DFT results

formula & space group & method & max. static d$_{eff}$ (all polarizations parallel) [pm/V] & static Kurtz–Perry effective NLO coefficient d$_{KP}$ [pm/V] \\
\hline
GaSe (gallium(II) selenide) & P$\bar{6}$m2, #187 & r2SCAN, static, by perturbation theory & 30.50 & 21.05 \\